First-principles data

compound & system & method & remark & initial-state Ga 1s binding-energy shift (relative to its element's mean in the defect-free film) [eV] & initial-state Ga 1s binding-energy shift (relative to the same atom without the defect) [eV] \\
\hline
amorphous InGaZnO4 of low density (5.53 g/cm³) & Ga atom (bonded to 5 O; 3.93 Å from the defect) at an O vacancy (charge +2; the missing O was bonded to 2 In and 1 Ga; nearest metals In at 2.4 Å, In at 2.5 Å, Ga at 2.9 Å, Ga at 3.0 Å and Zn at 3.1 Å) & r²SCAN & not checked against measurements; a learned potential made the glass; without the cell's charged background, about 0.2 eV higher per unit of positive charge; with the core hole its sign may differ & -0.15 & 0.05 \\